Computed values

La5PdIn4 in P4/mmm was studied in r2SCAN, where its N(E_F) equals 0.72 per eV per atom.
C4H7N7O4 in No. 2 was studied in r²SCAN+rVV10 shifted to the HSE06 gap, where its long-wavelength index of refraction equals 1.78, its electronic dielectric constant equals 3.16, its optical constant n at 589 nm equals 1.86, its double refraction at long wavelengths equals 0.315, its birefringence value (Δn) at λ = 589 nm equals 0.434 and its Abbe value equals 7.7.